DFT results

Compound; Space group; System; Functional; Remark; Result
rock salt ZrC; -; -2% axial strain in the [111] direction; LDA; -; "density of states within about 0.2 eV of the Fermi level 0.155 states/eV per atom; mean Fermi velocity 5.320 10⁵ m/s"
GaAlNAs; P2221, no. 17; -; HSE06; doubtful: the average over energy may be far from the value at the Fermi level itself, and can even change the other way; density of states within about 0.2 eV of the Fermi level 0.067 states/eV per atom
Ba2IrNiO6; Fm-3m, no. 225; ε_biax = +1% in the (001) plane; PBEsol; doubtful: two programs disagree under PBEsol; "density of states within about 0.2 eV of the Fermi level 0.338 states/eV per atom; mean in-plane stress, positive in tension 2.016 GPa"
WMoAl2; Pm, no. 6; lattice parameters set to WMoNi2 values; rSCAN; -; density of states within about 0.2 eV of the Fermi level 0.418 states/eV per atom